First-principles data

With RPBE on r2SCAN geometries, we obtain for rhodium impurity atoms dissolved in AuAl2 in Fm-3m (chemical potentials bounded by the elemental phases or spontaneous vacancy formation, competing compounds not considered) (remark: the same calculation in r2SCAN missed its lab check) an equilibrium activation energy Q for diffusion via Al vacancies in the Au-rich limit, measured from its lowest-energy site of 2.79 eV and a Q (V_Al mechanism, equilibrium, Al-rich, from the most stable site) of 5.30 eV.